First-principles data

hexagonal GaN, iron-nitrogen pair (Fe_Ga–Nᵢ), charge 0, spin 2, about Cs symmetry, nucleus: Ga with 4 N at 1.94 to 1.96 Å, 3.18 Å from the atom with the most spin
functional: DD-PBE0 on HSE06 geometries
remark: the isotropic part lacks core polarization
A_iso(⁶⁹Ga): 2.86 MHz
⁶⁹Ga anisotropic hyperfine parameter b (A∥ = a + 2b): 0.75 MHz

Ni2Al3 in P-3m1, free-standing 1.15 nm diameter [2-1-10] nanowire, 31 atoms per repeat, as Al19Ni12, 300 K, current along the wire
functional: PBEsol on rescaled r2SCAN geometries
remark: not checked against measurements
conductance in the ballistic limit (Fermi energy shifted by -0.2 eV): 7.60 G₀
conductance in the ballistic limit (Fermi energy shifted by -0.1 eV): 6.65 G₀
conductance in the ballistic limit (Fermi energy shifted by +0.1 eV): 6.58 G₀
conductance in the ballistic limit (Fermi energy shifted by +0.2 eV): 6.15 G₀

bilayer of ZrSSe (Se-Zr-S from the bottom) on GaSe sliding from AbbA BcA to AbbA CaB stacking, stacking notation starts at the bottom, capitals mark anions, common in-plane lattice imposed on the layers
functional: r2SCAN+rVV10
remark: not checked against measurements
in-plane lattice constant: 3.742 Å
GaSe layer biaxial strain: -0.22 %
biaxial mismatch strain in the ZrSSe (Se-Zr-S from the bottom) layer: 0.25 %
magnitude of the electrostatic potential drop across a lone ZrSSe layer on this lattice: 0.076 V
change in the electrostatic potential discontinuity, top-side minus bottom-side vacuum: 95.1 mV
2D ferroelectric polarization (half the magnitude of the out-of-plane dipole change per area on switching): 0.421 pC/m

zircon-type HfSiO₄, manganese substitutional on silicon (Mn_Si)
functional: DFT-HSE06
remark: a charge may not be stable; this method missed its lab check
highest stable charge state: 2 e

the aqueous cleavage of the Hf-O bond of HfF3-OSi(OH)3 (a cluster model of a silicate of Hf) by HF2⁻, 3 further explicit waters, etchant at 1 mol/L, a path on which the metal first binds the new group
functional: r2SCAN-D4/SMD//B3LYP-D4
remark: this method missed its lab check; includes the metal's uptake of water; the metal may hold too few waters; forms with a further bridge, which can be much lower, were left out
ΔG(TS2, Hf–F formation + H transfer) vs. separated reactants at 25 °C: -80.9 kJ mol⁻¹
free energy of intermediate 2, with the bond unbroken and a new non-aqua ligand on the metal centre, relative to the isolated reactants at 25 °C: -129.7 kJ mol⁻¹
third-intermediate free energy relative to infinitely separated reactants (non-water ligand added to the metal, bond still intact, T = 25 °C): -137.8 kJ mol⁻¹

N on O's site near the interface of amorphous Al2O3 on amorphous InGaZn4O7, 1.0 Å into the amorphous InGaZn4O7 from interface 1, at a site bonded to 1 Al + 2 Ga + 1 Zn
functional: HISS
remark: one site in one model; a nearby site is lower; a lower state of another sort isn't counted; includes a wider rearrangement of the stack; not converged with the cell's size; an unsure charge correction; the same calculation in HSE06 missed its lab check
E(+5/+2) − EV, with EV of amorphous InGaZn₄O₇: 1.35 eV

near-interface Sn_In plus F in an a-HfO₂/a-In₂O₃ stack, 0.3 Å deep in a-In₂O₃, measured from interface 1
functional: DFT-r2SCAN
remark: one site in one model; a metastable level in HSE06; the glass itself may hold the carrier; includes a wider rearrangement of the stack; involves a charge at which the stack's own anions bond to each other; the same calculation in HSE06 missed its lab check
E(+2/+1) − EV, with EV of amorphous In₂O₃: 0.49 eV

F-terminated monoclinic HfO₂(001) (7.6 bridging F/nm²), surface O atom (bonded to 2 Hf, and to Cl of the adsorbate; 0.2 Å below the adsorbate-free surface's top heavy atom) beside reacted ClF3 (split into ClF2 (on O) and F (on Hf)), surface concentration Γ = 0.95 nm⁻²
functional: r2SCAN on r2SCAN+rVV10 geometries
remark: one of several forms of this termination; the surface is metastable, as it has a lower form; other products may be lower
ground-state q_Bader(O): -1.03 e
atoms-in-molecules (AIM) charge on O with the core vacancy present and its charge counted: -0.67 e

the reaction HCOOH* → HCOO* + H* on Ir(111) precovered with 7.8 CO per nm², 1.03 nm² cell
functional: r2SCAN+rVV10//rev-vdW-DF2
remark: not checked against measurements
energy of reaction with all species adsorbed separately: -0.68 eV

Langmuir–Hinshelwood reaction between Si₃H₈* and Br* giving SiH₃SiH₂SiH₂* and HBr* on Si-terminated HfSi(210) (axis convention b < c < a)
functional: rev-vdW-DF2
remark: not checked against measurements; an adsorbate has partly split
energy of reaction with all species adsorbed separately: 1.21 eV

TiC in Fm-3m, N trapped at a vacancy of C, N next to 6 Ti
functional: PBEsol on rescaled r2SCAN geometries
remark: not checked against measurements; the lowest interstitial has a host atom off its site, which may take a high barrier to reach; in the undisturbed crystal it would dissolve less, bind to vacancies much more strongly and perhaps move faster
interstitial N–vacancy binding energy without zero-point correction (positive = attractive): 3.73 eV
zero-point-corrected vacancy binding energy E_bind of interstitial N (ZPE from r2SCAN, positive when binding is favorable): 3.73 eV

clean InAs(110), reaction H2S(g) → SH* + H* (dissociative adsorption; SH goes to the In atom and H to the As atom) at two bonded surface atoms (bare In and bare As), 1.57 nm² cell
functional: r2SCAN+rVV10
remark: this method missed its lab check on barriers
transition-state energy relative to the adsorbed state: 0.98 eV
ETS − E(separated reactants): 0.18 eV
activation energy for the back reaction: 1.01 eV